{"compound": "Ti2Ir2BiSb", "space_group": "P-4m2, No. 115", "method": "HSE06 hybrid DFT", "crystal density [g/cm^3]": 11.46, "average nearest-neighbor distance [Å]": 2.663, "lattice parameter a [Å]": 4.362, "length of lattice vector c [Å]": 6.176, "mean Ti-site bond distance (CN = 4) [Å]": 2.672}
{"compound": "BaRh2As", "space_group": "R-3m, No. 166", "method": "DFT (PBEsol)", "density of states within about 0.2 eV of the Fermi energy [states/eV per atom]": 0.402, "average v_F [10⁵ m/s]": 4.455, "polycrystalline shear modulus in the Voigt-Reuss-Hill approximation [GPa]": 22.47, "modulus of elasticity (Hill average) [GPa]": 61.41, "elastic constant C11 [GPa]": 153.8, "elastic constant C12 [GPa]": 74.56}